Computed values

Task: estimate the PW91 result for Mg₂Cd₂SnSiO₈ [Imm2] (remark: doubtful: it includes the strain energy of another functional's geometry).
Answer: energy of mixing from Mg4SnSiO8 and Cd4SnSiO8 in the F-43m structure 33.10 meV/atom